Computed values

Calculations on gaseous TiCp(OMe)3⁻ (doublet, anion of: (cyclopentadienyl)trimethoxotitanium) with ωB97X-D3(BJ) yield a lowest sum of Hirshfeld atomic spin populations over one methoxido ligand of 0.02 and a max Hirshfeld ρ_spin(OMe) over individual ligands of 0.03.
With ωB97X-D3(BJ), we obtain for gaseous SiBr(OMe)3⁻ (doublet, anion of: bromotrimethoxysilane) (remark: the ion is at best metastable) a lowest sum of Hirshfeld atomic spin populations over one methoxido ligand of 0.05 and a max Hirshfeld ρ_spin(OMe) over individual ligands of 0.14.
Calculations on gaseous GeH(OMe)3⁻ (doublet, anion of: trimethoxygermane) with ωB97X-D3(BJ) (remark: the ion is at best metastable) yield a lowest sum of Hirshfeld atomic spin populations over one methoxido ligand of 0.03 and a max Hirshfeld ρ_spin(OMe) over individual ligands of 0.20.
With ωB97X-D3(BJ), we obtain for gaseous Zr(SiH3)(OMe)3⁻ (doublet, anion of: trimethoxo(silyl)zirconium) a lowest sum of Hirshfeld atomic spin populations over one methoxido ligand of 0.03 and a max Hirshfeld ρ_spin(OMe) over individual ligands of 0.05.